Calculations on the gas-phase proton-transfer reaction SiH₂I₂ + HCOOH → SiH₂IOCHO + HI with PW6B95-D3(BJ)//ωB97X-D3(BJ) yield a heat of reaction ΔH at 298 K of -3.2 kJ/mol.

Calculations on the O-atom transfer MoOCl₃(g) + CO(g) → MoCl₃(g) + CO₂(g) with r2SCAN-D4//ωB97X-D3(BJ) (remark: the same calculation in ωB97M-V missed its lab check on transition metals' reaction enthalpies) yield a heat of reaction ΔH at 298 K of 38.2 kJ/mol.